Relaxed structures from a DFT study of the aqueous cleavage of the Ge-Ge bond of GeH(OH)2-GeH3 (a cluster model of germanium) by NH2O⁻; 3 further explicit waters

They can include metastable forms and fragments. Learned potentials proposed many of the starting structures.

The reactants' complex (2 Ge, 14 H, 1 N and 6 O atoms, charge -1, singlet), relaxed in B3LYP-D4 in a continuum of water:
23
pbc="F F F"
O 0.068 0.979 -0.496
Ge -0.72 0.586 1.035
O -1.302 -1.151 0.864
Ge 0.889 0.681 2.872
O 1.321 -1.132 -1.39
N 0.796 -2.217 -0.625
O -1.588 1.041 -2.515
O 2.333 2.311 -0.237
O -3.049 -1.047 -1.319
H 0.837 -0.309 -1.045
H -2.035 1.375 1.242
H -0.57 -1.652 0.403
H 0.324 0.032 4.153
H 1.28 2.137 3.2
H 2.169 -0.081 2.466
H 0.495 -2.924 -1.303
H 1.588 -2.629 -0.123
H -1.081 0.739 -3.282
H -0.925 1.043 -1.745
H 2.792 1.883 0.5
H 1.465 1.806 -0.321
H -2.595 -0.333 -1.821
H -2.491 -1.14 -0.512

The products' complex (2 Ge, 14 H, 1 N and 6 O atoms, charge -1, singlet), relaxed in B3LYP-D4 in a continuum of water:
23
pbc="F F F"
O -0.005 -1.36 -1.089
Ge -1.574 -0.812 -1.566
O -2.867 -1.446 -0.468
Ge 2.349 1.293 1.051
O -1.681 1.029 -1.449
N -1.429 1.54 -0.128
O 2.076 -0.536 -2.473
O 0.361 -2.017 1.401
O -1.796 -0.346 1.958
H 2.88 -0.147 0.942
H -2.038 -1.075 -3.002
H -2.648 -1.22 0.463
H 1.211 1.345 2.083
H 3.49 2.226 1.494
H 1.819 1.751 -0.319
H -2.107 2.299 -0.014
H -0.51 1.992 -0.175
H 2.364 0.274 -2.029
H 1.27 -0.837 -1.946
H 1.215 -1.636 1.654
H 0.243 -1.768 0.423
H -1.622 0.376 1.298
H -1.001 -0.925 1.891

An intermediate (2 Ge, 14 H, 1 N and 6 O atoms, charge -1, singlet), relaxed in B3LYP-D4 in a continuum of water:
23
pbc="F F F"
O 0.538 -1.946 0.158
Ge 1.1 -0.336 -0.538
O 2.802 -1.031 -1.048
Ge 0.166 0.201 -2.727
O -0.728 0.423 0.354
N -1.771 -0.557 0.345
O -0.155 0.763 2.918
O 1.12 -1.759 2.89
O -1.548 2.767 -0.557
H -0.437 -1.82 0.286
H 1.75 0.695 0.405
H 2.712 -1.714 -1.73
H -1.335 -0.155 -2.786
H 0.299 1.712 -3.017
H 0.886 -0.563 -3.862
H -2.392 -0.332 -0.44
H -2.326 -0.405 1.193
H 0.475 1.495 2.988
H -0.355 0.686 1.936
H 0.978 -1.924 1.929
H 0.719 -0.87 3.016
H -1.228 1.874 -0.228
H -1.272 2.796 -1.485

An intermediate (2 Ge, 14 H, 1 N and 6 O atoms, charge -1, singlet), relaxed in B3LYP-D4 in a continuum of water:
23
pbc="F F F"
O -0.085 -1.414 -1.056
Ge -1.433 -0.427 -1.696
O -2.701 -0.302 -0.458
Ge 2.781 0.142 -0.456
O -0.827 1.229 -2.137
N -0.37 2.042 -1.045
O -0.437 -2.878 1.231
O -1.783 -0.594 2.075
O 0.045 1.392 1.642
H 0.793 -0.927 -0.948
H -2.007 -0.973 -2.996
H -2.372 -0.395 0.479
H 3.047 1.581 -1.106
H 2.791 0.694 1.054
H 4.321 -0.288 -0.44
H -0.947 2.888 -1.087
H 0.576 2.331 -1.315
H 0.439 -3.011 1.622
H -0.267 -2.399 0.381
H -1.083 0.104 2.015
H -1.299 -1.438 1.926
H -0.152 1.558 0.679
H 0.968 1.083 1.637

A reactant or product on its own (1 Ge, 5 H, 1 N and 3 O atoms, singlet), relaxed in B3LYP-D4 in a continuum of water:
10
pbc="F F F"
N -0.332 -1.588 1.027
O -0.896 -0.502 0.254
Ge 0.448 0.382 -0.581
O -0.415 1.597 -1.568
O 1.376 1.329 0.615
H -0.869 -2.412 0.741
H -0.612 -1.392 1.993
H 1.403 -0.553 -1.308
H -0.919 1.199 -2.297
H 0.817 1.94 1.125
